First-principles data

With Stillinger-Weber (force field), we obtain for ZnHg4S2Te3 (R3m) a C44 of 16.85 GPa, a Voigt-Reuss-Hill Poisson ratio ν_VRH of 0.351, a longitudinal sound speed in the polycrystalline material of 3.120 km/s, a vt (polycrystal) of 1.495 km/s and a ΘD (elastic) of 163.2 K.